DFT results

According to GW (G0W0 from HSE06), In$_{2}$O$_{3}$ (indium oxide) (No. 36) ((001) biaxial strain, ε$_{∥}$ = +3%, ε$_{⊥}$ = 0) has a calculated band gap of 3.15 eV. Experiment gives unstrained In2O3 (cubic bixbyite, Ia-3) a band gap of 2.9 eV (indirect).
According to r²SCAN, AgAu3In (C2/c) has a cell volume per atom of 18.2 Å^3/atom.
According to PET-OMAD-S (machine-learned potential), ZrIr2Pd (P4/mmm) has a bulk elastic modulus of 239 GPa.
According to WC, intermetallic MnRuZnGa (No. 216) (FM configuration) has an electronic density of states near the Fermi level (within about 0.4 eV) of 0.464 states/eV per atom, a spin polarization near the Fermi level of -29.24 % and a largest local magnetic moment (spin contribution) of 3.275 Bohr magnetons.
At the PBEsol level, K$_{3}$TeO$_{3}$F$_{3}$ (No. 146) (-3% (0001) biaxial strain) shows a cell volume per atom of 16.9 Å^3/atom.
According to PBEsol, TlAsP$_{2}$S$_{6}$ (No. 4) has a conduction-band effective mass of 0.44 m₀.
At the PBEsol+SOC level, CoFe7 (Fm-3m) shows a magnetic moment per atom of 2.47 μ_B/atom.
At the HSE06 level, intermetallic Mn$_{4}$Fe$_{3}$Ni (No. 115) shows an electronic density of states near the Fermi level (within about 0.2 eV) of 0.315 states/eV per atom, a spin polarization near the Fermi level of -18.56 % and a largest local magnetic moment (spin contribution) of 4.115 Bohr magnetons.
At the vdW-DF3-opt1 level, HfZr$_{4}$Se$_{5}$Te$_{5}$ (No. 156) (+3% axial strain in the [1$\bar{1}$00] direction) shows a calculated band gap of 0.00 eV.
At the HSE06 level, CaCoAuSi$_{2}$ (calcium cobalt gold silicide) (No. 119) shows an elastic stiffness constant C$_{13}$ of 67.62 GPa, an elastic stiffness constant C$_{33}$ of 190.5 GPa, an elastic stiffness constant C$_{44}$ of 63.20 GPa, a largest local magnetic moment (spin contribution) of 1.936 Bohr magnetons, a ν$_{H}$ of 0.244 and a polycrystalline longitudinal sound velocity of 5.128 km/s.
At the r²SCAN level, Mn$_{4}$FeRu$_{3}$Ni$_{4}$Sn$_{4}$ (No. 215) shows an electronic density of states near the Fermi level (within about 0.4 eV) of 0.360 states/eV per atom, a spin polarization near the Fermi level of 40.06 % and a largest local magnetic moment (spin contribution) of 3.800 Bohr magnetons.
At the PBEsol+SOC level, Co7Al (Fm-3m) (+1.6% biaxial strain in the (001) plane) shows an electronic density of states near the Fermi level (within about 0.2 eV) of 1.415 states/eV per atom, a largest local magnetic moment (spin contribution) of 1.586 Bohr magnetons and a largest absolute orbital contribution to an atom's magnetic moment of 0.084 Bohr magnetons.
According to TM, Ba3TaSe6 (C2/m) has an electronic density of states near the Fermi level (within about 0.2 eV) of 0.687 states/eV per atom.
According to HSE06+BSE, LiAgWO$_{4}$ (lithium silver tungsten oxide) (No. 82) has a lowest direct exciton binding energy of 1.338 eV, an optical gap (lowest bright exciton) of 3.499 eV and a refractive index at 589 nm including excitonic effects of 1.967.
At the PBEsol+DMFT level, ZrTiGe$_{2}$O$_{8}$ (No. 82) shows a maximum dynamically screened moment of a d shell in the paramagnetic state of 0.037 Bohr magnetons and a highest instantaneous on-site magnetic moment of the d electrons of 1.150 Bohr magnetons.
At the HSE06 level, ordered In$_{0.125}$Al$_{0.875}$As (No. 25) (remark: doubtful: it includes the strain energy of another functional's geometry) shows an E$_{f}$ of -0.60 eV per atom.
According to rev-vdW-DF2, HgP$_{2}$ (mercury phosphide) (No. 160) has a Voigt–Reuss–Hill shear modulus of 16.22 GPa, a VRH Young's modulus of 41.37 GPa, an elastic stiffness constant C$_{11}$ of 110.0 GPa, an elastic stiffness constant C$_{12}$ of 21.13 GPa and an elastic stiffness constant C$_{13}$ of 8.27 GPa.
According to HSE06, PbCr$_{2}$O$_{5}$ (lead chromium oxide) (No. 11) (remark: not the ground state) has a magnetic moment per atom of 0.00 μ_B/atom.
According to r2SCAN+rVV10, Ge$_{3}$H$_{12}$AlN (No. 160) has a calculated minimum direct band gap of 4.573 eV.
According to PBEsol, Hg$_{5}$ZnSTe$_{5}$ (No. 156) has a cell volume per atom of 31.9 Å^3/atom.
According to PET-OMat-S (machine-learned potential), InF$_{3}$ (indium fluoride) (No. 167) (-0.75% (0001) biaxial strain) has an E$_{strain}$ of 0.102 meV atom⁻¹ and a mean in-plane stress (negative in compression) of -0.136 GPa.
According to r²SCAN, intermetallic MgAu$_{2}$Ga (No. 194) (+0.5% (11$\bar{2}$0) biaxial strain) has an electronic density of states near the Fermi level (within about 0.2 eV) of 0.206 states/eV per atom, an E$_{strain}$ of 0.350 meV atom⁻¹ and a mean in-plane stress (negative in compression) of 0.727 GPa.
At the PBEsol level, FeZn6 (Fm-3m) shows an elastic stiffness constant C$_{44}$ of 75.13 GPa, a magnetocrystalline anisotropy energy (positive for an easy axis) of 0.000 meV atom⁻¹, a magnetocrystalline anisotropy energy per unit volume (positive values favor an easy axis) of 0.000 MJ/m³, an atomic orbital magnetic moment (most magnetic element) of 0.032 Bohr magnetons, a ν$_{H}$ of 0.292 and a polycrystalline longitudinal sound velocity of 4.868 km/s.
At the SCAN level, intermetallic AuZn$_{2}$Pb (No. 123) shows an E$_{f}$ of 0.03 eV per atom.